First-principles data

At the DFT (LDA) level, HgBa$_{2}$Ca$_{2}$Zn$_{3}$O$_{8}$ (P4/mmm, #123) shows a computed VBM–CBM gap of 0.00 eV.
According to DFT-PBE, NiHg (P4/mmm) (on the lattice of PdHg) has a DOS within ~0.2 eV of E$_{F}$ of 0.573 states/eV per atom, an average electron speed at the Fermi level of 4.942 10⁵ m/s and a largest on-site spin moment of 0.000 μB.
According to DFT (LDA), BiTaTe$_{4}$ (bismuth tantalum telluride) (P2/m, #10) has a formation enthalpy of -0.14 eV/atom.
According to DFT-PBEsol, PdPt5Ge3 (Amm2) (at 8 GPa) has a distance from Ge to its farthest first-shell neighbor of 2.695 Å and a volume change of -3.466 %.
According to revPBE, Ga$_{5}$AlP$_{6}$ (gallium aluminum phosphide) (P3m1, #156) has a computed VBM–CBM gap of 1.65 eV.
At the SCAN level, HfSi2 (Fm-3m) shows a formation enthalpy of 0.33 eV/atom.
According to DFT-PBEsol, Ag2CuSn (Fm-3m) has a formation enthalpy of 0.09 eV/atom.
At the DFT (r2SCAN) level, Zn$_{6}$MoWN$_{8}$ (zinc molybdenum tungsten nitride) (Pm, #6) (+0.5% biaxial strain in the (010) plane) shows a distance from W to its farthest first-shell neighbor of 1.885 Å and a strain component in the direction normal to (010) of -0.471 %.
According to BLYP, Ru$_{2}$Co$_{2}$NiSi$_{10}$ (ruthenium cobalt nickel silicide) (Cm, #8) (+3% biaxial strain in the (001) plane, other dimensions held) has a DOS within ~0.4 eV of E$_{F}$ of 0.415 states/eV per atom.
According to DFT-PBE, BaSrZr$_{2}$O$_{6}$ (barium strontium zirconium oxide) (P4/mmm, #123) (+4.5% shear strain between [100] and [001]) has an electron effective mass m* of 0.47 m0.
According to DFT (r2SCAN), ThRh2 (P63/mmc) has a lowest optical-branch frequency at the BZ center (negative for an imaginary mode) of 60.77 cm-1.
At the r2SCAN+rVV10 level, MoReS2Se2 (P3m1) (remark: doubtful: it includes the strain energy of another functional's geometry) shows a formation enthalpy of -0.57 eV/atom.
According to DFT-PBE, In$_{3}$Sb$_{2}$As (P3m1, #156) has a lattice constant a of 4.591 Å, a length of lattice vector c of 11.24 Å, a density of 5.366 g/cm³, an average nearest-neighbor distance of 2.773 Å, a shortest As–neighbor distance in the first coordination shell of 2.680 Å and a distance from As to its farthest first-shell neighbor of 2.765 Å.
At the DFT (r2SCAN) level, ZrTaNb4N6 (C2/m) shows a volume of 11.0 Å^3/atom.
At the SevenNet-0 (machine-learned potential) level, Ce$_{2}$SnSiO$_{8}$ (I-4m2, #119) (+1% biaxial strain in the (110) plane) (remark: without LO-TO splitting) shows an ω$_{max}$(Γ) of 812 cm-1.
At the DFT-PBEsol level, Sr$_{2}$BiVO$_{6}$ (strontium bismuth vanadium oxide) (P4/mmm, #123) (remark: not the ground state) shows a computed VBM–CBM gap of 0.00 eV.